epsilon-Fe
functional: MEAM (force field)
c44: 44.25 GPa
ν_H: 0.377
longitudinal wave velocity of the polycrystalline aggregate: 5.474 km s⁻¹
shear sound speed (polycrystalline): 2.436 km s⁻¹
Debye temperature from elastic constants: 359.9 K
lab value: Fe (Im-3m): longitudinal speed of sound = 5900 m/s (typical value), transverse speed of sound = 3240 m/s (298 K, Armco iron), Debye temperature = 477 K (calorimetric, limit T to 0 K); Fe (α, bcc, Im-3m): Poisson's ratio = 0.28

Pd₁₂InSn₂ (I4/m, no. 87)
functional: PET-OMAD-S (machine-learned potential)
c44: 65.34 GPa
ν_H: 0.373
longitudinal wave velocity of the polycrystalline aggregate: 4.500 km s⁻¹
shear sound speed (polycrystalline): 2.026 km s⁻¹
Debye temperature from elastic constants: 273.4 K

Co₂Pd₂Ni₃ (R3m, no. 160)
functional: SevenNet-l3i5 (machine-learned potential)
c44: 28.56 GPa
ν_H: 0.363
longitudinal wave velocity of the polycrystalline aggregate: 5.305 km s⁻¹
shear sound speed (polycrystalline): 2.459 km s⁻¹
Debye temperature from elastic constants: 356.6 K

Rh4IrPtAl6 (P4/mmm)
functional: PET-OMat-S (machine-learned potential)
c44: 103.2 GPa
ν_H: 0.357
longitudinal wave velocity of the polycrystalline aggregate: 5.325 km s⁻¹
shear sound speed (polycrystalline): 2.509 km s⁻¹
Debye temperature from elastic constants: 350.8 K

Hg₃STe₂ (P3m1, no. 156)
functional: DFT-PBEsol
c44: 11.18 GPa
ν_H: 0.367
longitudinal wave velocity of the polycrystalline aggregate: 2.825 km s⁻¹
shear sound speed (polycrystalline): 1.295 km s⁻¹
Debye temperature from elastic constants: 137.5 K

TiCr₄Mo₂ (R3̄m, no. 166)
functional: MACE-MPA-0 (machine-learned potential)
c44: 103.2 GPa
ν_H: 0.349
longitudinal wave velocity of the polycrystalline aggregate: 6.577 km s⁻¹
shear sound speed (polycrystalline): 3.171 km s⁻¹
Debye temperature from elastic constants: 444.8 K

IrSn₂ (Fm3̄m, no. 225)
functional: HSE12s
c44: 35.28 GPa
ν_H: 0.373
longitudinal wave velocity of the polycrystalline aggregate: 4.071 km s⁻¹
shear sound speed (polycrystalline): 1.833 km s⁻¹
Debye temperature from elastic constants: 222.6 K

CuHg₂AlSe₄ (I4̄2m, no. 121)
functional: DFT-PBEsol
c44: 27.68 GPa
ν_H: 0.353
longitudinal wave velocity of the polycrystalline aggregate: 3.589 km s⁻¹
shear sound speed (polycrystalline): 1.711 km s⁻¹
Debye temperature from elastic constants: 196.2 K